Computed values

AgSbI4 (space group P2/m) by r²SCAN+rVV10 → magnetic moment per atom 0.00 Bohr magnetons per atom
Al2TiB4 (space group Immm) by DFT-PBEsol → magnetic moment per atom 0.00 Bohr magnetons per atom
AlSmCaO4 (space group I4mm) by DFT (r2SCAN) (remark: 4f moments left out) → magnetic moment per atom 0.00 Bohr magnetons per atom
SbSBr (antimony sulfobromide) (space group C2/m) by HSE06+D3 → magnetic moment per atom 0.00 Bohr magnetons per atom
LiNaO (space group P4/nmm) by vdW-DF3-opt2 → magnetic moment per atom 0.00 Bohr magnetons per atom
La2ReC2 (space group Pnma) by DFT-PBEsol → magnetic moment per atom 0.00 Bohr magnetons per atom
SrLi5 (space group P6/mmm) by DFT-PBEsol → magnetic moment per atom 0.00 Bohr magnetons per atom
BiHf3 (space group I4/mmm) by DFT (r2SCAN) → magnetic moment per atom 0.13 Bohr magnetons per atom
MoIrP (space group Pnma) by DFT (r2SCAN) → magnetic moment per atom 0.00 Bohr magnetons per atom
MgGe2As2 (space group I41/amd) by DFT (r2SCAN) → magnetic moment per atom 0.00 Bohr magnetons per atom
WAl3 (space group I4/mmm) by DFT (r2SCAN) → magnetic moment per atom 0.00 Bohr magnetons per atom
Be2PtRu (space group Fm-3m) by DFT (r2SCAN) → magnetic moment per atom 0.00 Bohr magnetons per atom
BaZnC2O6 (space group R-3c) by DFT (r2SCAN) → magnetic moment per atom 0.00 Bohr magnetons per atom
Au2Sb4Te3 (space group P-3m1) by DFT-PBEsol → magnetic moment per atom 0.00 Bohr magnetons per atom
HfCuCsSe3 (space group Cmcm) by r²SCAN+rVV10 → magnetic moment per atom 0.00 Bohr magnetons per atom
Ti2CP (space group P63/mmc) by DFT-PBEsol → magnetic moment per atom 0.00 Bohr magnetons per atom
Tl6Sr7Br2 (space group I4/mmm) by r²SCAN+rVV10 → magnetic moment per atom 0.00 Bohr magnetons per atom
ordered GaSe0.25S0.75 (space group P3m1) by r²SCAN+rVV10 → magnetic moment per atom 0.00 Bohr magnetons per atom
Sn3Hg2S8 (space group C2/m) by r²SCAN+rVV10 → magnetic moment per atom 0.00 Bohr magnetons per atom
ThCa2P2Br2 (space group R-3m) by r²SCAN+rVV10 → magnetic moment per atom 0.00 Bohr magnetons per atom
Na7InS3 (space group P4/nmm) by r²SCAN+rVV10 → magnetic moment per atom 0.01 Bohr magnetons per atom
RhLa (space group P63/mmc) by DFT (r2SCAN) → magnetic moment per atom 0.00 Bohr magnetons per atom
GaNaTe2 (space group I4/mcm) by r²SCAN+rVV10 → magnetic moment per atom 0.00 Bohr magnetons per atom
CaMg (space group Pm-3m) by DFT (r2SCAN) → magnetic moment per atom 0.00 Bohr magnetons per atom
Sn2BaSb2 (space group P-3m1) by r²SCAN+rVV10 → magnetic moment per atom 0.00 Bohr magnetons per atom
Ga3Mo2Zr3B (space group P63/mcm) by DFT (r2SCAN) → magnetic moment per atom 0.00 Bohr magnetons per atom
YPt3H (space group Pm-3m) by DFT (r2SCAN) → magnetic moment per atom 0.00 Bohr magnetons per atom
MoTaB2 (space group Amm2) by r²SCANh → magnetic moment per atom 0.00 Bohr magnetons per atom
NaScS2O8 (space group P3) by r²SCAN+rVV10 → magnetic moment per atom 0.00 Bohr magnetons per atom
BaPtCl6 (barium hexachloroplatinate) (space group R-3) by DFT (r2SCAN) → magnetic moment per atom 0.00 Bohr magnetons per atom
bertrandite (Be4Si2O9H2) by r²SCAN+rVV10 → magnetic moment per atom 0.00 Bohr magnetons per atom
Be12Re (space group I4/mmm) by DFT (r2SCAN) → magnetic moment per atom 0.00 Bohr magnetons per atom